Compound & Case & Functional & Remark & ¹¹⁵In isotropic hyperfine coupling constant [MHz] & Principal hyperfine parameter A$_{ii}$ of ¹¹⁵In (smallest in magnitude) [MHz] & Principal hyperfine parameter A$_{ii}$ of ¹¹⁵In (second largest in magnitude) [MHz] & ¹¹⁵In A-tensor principal value (largest by absolute value) [MHz] \\
\hline
amorphous InGaZnO$_{4}$ quenched at 270 K/ps & In atom (neighbours O at 2.03, 2.11, 2.14, 2.20 and 2.22 Å; nearest metal In at 3.19 Å; 4.32 Å from the defect) at an O vacancy with one H 3.0 Å away (charge 0; as H on metal; the missing O was bonded to 1 In, 1 Ga and 1 Zn; the metals nearest to the vacant site are Zn at 1.7 Å, In at 2.1 Å, Ga at 2.5 Å, Zn at 3.2 Å and Zn at 3.5 Å) & r²SCAN & not checked against measurements; a learned potential made the glass; this method's Ga and In couplings were 30 to 70% too small in two measured radicals; the isotropic part lacks core polarization; this form is never the stable one in HSE06 & 65.2 & 63.5 & 63.8 & 68.4 \\